First-principles data

Calculations on the (110) surface of Nb3Au2 [I4/mmm] (4.8 Å film) with HSE06 yield an electronic DOS in a window of about ±0.2 eV centered on the Fermi energy of 0.603 states/eV per atom.

Calculations on the (100) face of tetragonal Zr5Cu2Al [I4/mmm] (film thickness 10.7 Å) with HSE06 yield an electronic DOS in a window of about ±0.2 eV centered on the Fermi energy of 0.758 states/eV per atom.